Calculated properties

At the PET-MAD-S 1.6 (machine-learned potential) level, ordered CsCuS0.5Se0.5 in Amm2 shows an arithmetic mean of the Voigt and Reuss shear moduli of 6.86 GPa, a Young's modulus (Voigt–Reuss–Hill average) of 17.96 GPa, a ν_VRH of 0.310, an aggregate compressional wave velocity V_P of 2.510 km/s, a polycrystalline shear wave velocity of 1.317 km/s and a Debye temperature from elastic wave velocities of 133.7 K.
According to WC, AgCuIn2 in P-6m2 has an atomic volume of 18.8 Å3/atom.
At the r²SCAN level, Ta2Pd5Ir5 in P2/c (2 + 2 superlattice) shows a mean bond length at the Ir site for 12-fold coordination of 2.749 Å and a mean bond length at the Pd site for 12-fold coordination of 2.783 Å.
According to HSE06, SnGeSi2C2 in Pmm2 (2 + 2 superlattice) has an electronic density of states near the Fermi level (within about 0.4 eV) of 0.119 states/eV per atom.
According to HISS, Ta3W3Au2 in R32 (superlattice with a 1 + 1 repeat) has an electronic density of states near the Fermi level (within about 0.4 eV) of 0.738 states/eV per atom.
At the rMS-RPBEl level, ScCuSi in P63/mmc (remark: doubtful: it includes the strain energy of another functional's geometry) shows a formation energy per atom of -0.60 eV per atom.
At the MACE-MPA-0 (machine-learned potential) level, cubic BaNbO3 shows a formation energy per atom of -2.91 eV per atom.
At the HSE06+D3 level, a free-standing 2D crystal of Sc2Se3 (bilayer, parallel stacking, Se over Se) shows an a-axis lattice constant of 3.859 Å, an avg. NN distance r_NN of 2.646 Å, a thickness between the outermost atoms of 16.17 Å and an interlayer separation d (center to center) of 9.948 Å.